First-principles data

tetragonal As1 Hf1 Pt5 in P4/mmm, no. 123 by r²SCAN → ρλ along the worst axis 34.6 ×10⁻¹⁶ Ω m²
La4Ag2ZnAl in R-3m by r²SCAN → G-modulus 16.5 GPa, Young's modulus (Y) 44.7 GPa, Poisson's ratio 0.35, mass per unit volume 6.48 g/cm³, bulk modulus B 51.1 GPa, universal anisotropy index A^U 2.2
orthorhombic Rh3 Si5 Y2 in Ibam, no. 72 by r²SCAN → N(E_F) 0.38 per eV per atom
tetragonal Ge1 Pt3 Sr1 in P4/nmm, no. 129 by r²SCAN → strontium electric field gradient (V_zz) 2.40 ×10²¹ V/m², strontium electric field gradient (EFG) asymmetry parameter 0.00, Sr quadrupolar coupling magnitude 17.7 MHz, highest ν_NQR(Sr) 2.95 MHz, germanium electric field gradient (V_zz) -7.63 ×10²¹ V/m², germanium electric field gradient (EFG) asymmetry parameter 0.00
tetragonal Au1 Ba2 In1 in P4/mmm, no. 123 by r²SCAN → spectral reflectance R(λ) at 450 nm 37 %, spectral reflectance R(λ) at 550 nm 46 %, spectral reflectance R(λ) at 633 nm 56 %, spectral reflectance R(λ) at 650 nm 61 %
monoclinic F1 O2 V1 in Cc, no. 9 by r²SCAN + SOC → valence-band spin-splitting energy 4 meV, conduction-band spin splitting Δ_c 0.00 meV
hexagonal Ag1 B1 Pt3 in P-6m2, no. 187 by r²SCAN → silver electric field gradient (V_zz) 2.52 ×10²¹ V/m², silver electric field gradient (EFG) asymmetry parameter 0.02, boron electric field gradient (V_zz) -0.48 ×10²¹ V/m², boron electric field gradient (EFG) asymmetry parameter 0.02, B quadrupolar coupling magnitude 0.474 MHz, highest ν_NQR(B) 0.237 MHz
orthorhombic Br4 In2 Mn1 in Fddd, no. 70 by r²SCAN+U+rVV10 → formation energy relative to the convex hull 94 meV atom⁻¹, mass per unit volume 3.98 g/cm³